compound & symmetry & system & method & remark & isotropic ⁷⁵As hyperfine coupling a [MHz] & axial ⁷⁵As hyperfine coupling b (A∥ = a + 2b) [MHz] \\
\hline
zinc-blende GaAs & F$\bar{4}$3m & substitutional Pd impurity at the Ga site (Pd$_\text{Ga}$), charge -1, spin 1, about C3v symmetry, nucleus: As with 3 Ga at 2.41 Å and 1 Pd at 2.46 Å, 2.46 Å from the atom with the most spin & r2SCAN on HSE06 geometries & the ground state is unsure; sensitive to the k-mesh; rough, as it's sensitive to the k-mesh; the isotropic part lacks core polarization; in a test radical the isotropic part was over 25% off the all-electron value & -12.9 & -2.75 \\